Calculated properties

Q: What does revPBE give for neutral antisite aluminum on the arsenic sublattice (Al_As) (next to 1 Al and 3 In) in Al1 As5 Ga2 In2 (R3m, no. 160) (simulation box of 40 atoms) (remark: doubtful)?
A: The total magnetization of the cell is 0.001 μ_B.

Q: What does DFT-PBE give for Mg1 O6 Si2 Zn1 (R3, no. 146)?
A: The formation energy from the elements is -2.37 eV/atom.

Q: What does HSE06+D3(BJ) give for Cd2ZnS3 (P3m1)?
A: The calculated smallest direct gap is 2.261 eV.

Task: estimate the PBE+D3(BJ) result for a cadmium atom occupying a bismuth lattice site (Cd_Bi) in Bi1 S4 V1 (P-6m2, no. 187) (1-in-4 replacement).
Answer: ΔE_sub 0.15 eV